Calculated properties

## Co2PtPd in #65
LDA results
magnetic moment per atom: 1.09 Bohr magnetons per atom

## Ba2RhCrO5 in #69
r2SCAN results
magnetic moment per atom: 0.08 Bohr magnetons per atom

## Eu2NiSi12 in P4/nbm
PBE+U results
magnetic moment per atom: 0.94 Bohr magnetons per atom

## Ni3SO6 in #146, +1.5% isotropic strain within the (0001) plane
HSE06 results
remark: not the ground state
magnetic moment per atom: 0.60 Bohr magnetons per atom

## Fe2CoPt5 in #123, keeping the Fe2CoNi5 lattice
PW91 results
magnetic moment per atom: 0.97 Bohr magnetons per atom

## L12 Fe3Pt, biaxially strained by +2% in the (001) plane, cell otherwise fixed
r2SCAN results
magnetic moment per atom: 2.37 Bohr magnetons per atom
observed: unstrained Fe3Pt (Cu3Au type, Pm-3m): saturation moment per atom = 2.24 μB (0 K, ordered state)

## MnFePtNi in #99, +3% isotropic strain within the (100) plane
PBE results
magnetic moment per atom: 0.00 Bohr magnetons per atom

## PtNi2 in #164
LAK results
magnetic moment per atom: 0.64 Bohr magnetons per atom

## Fe3Pt2Ni5 in #12, +1.5% isotropic strain within the (001) plane
LDA results
magnetic moment per atom: 1.21 Bohr magnetons per atom

## SrCaScReO6 in F-43m
PBE results
magnetic moment per atom: 0.09 Bohr magnetons per atom

## CuCrHfSe4 in #10
HSE06 results
magnetic moment per atom: 0.43 Bohr magnetons per atom

## FeNiAgPb in #99
LDA results
magnetic moment per atom: 0.79 Bohr magnetons per atom

## Fe3Co4Ni2Si3 in P-3m1, +2% biaxial strain in the (0001) plane
RPBE results
magnetic moment per atom: 1.20 Bohr magnetons per atom

## Gd3Cu11B4 in P6/mmm
PBE+U results
magnetic moment per atom: 1.29 Bohr magnetons per atom

## PbMnTi2O6 in #123
PBE results
magnetic moment per atom: 0.50 Bohr magnetons per atom

## Na3SbFe2O6 in #12
PBE+U results
magnetic moment per atom: 0.00 Bohr magnetons per atom